Calculated properties

* monoclinic HfO$_{2}$, Cu interstitial (Cu$_\text{i}$), charge +2, spin 1/2, about Ci symmetry, nucleus: O with 1 Cu at 1.91 Å and 3 Hf at 2.15 to 2.21 Å, 1.91 Å from the atom with the most spin, mean of 2 alike: DD-PBE0 on HSE06 geometries isotropic ¹⁷O hyperfine coupling a -39.3 MHz, axial ¹⁷O hyperfine coupling b (A∥ = a + 2b) -16.7 MHz, quadrupole coupling eQVzz/h of ¹⁷O -3.33 MHz, net spin on the atom (in its Voronoi cell) 0.093 electrons